Calculated properties

r2SCAN run on Lu8O8H7F (space group R3m, rhombohedral) finished: mean atomic volume = 11.8 Å³/atom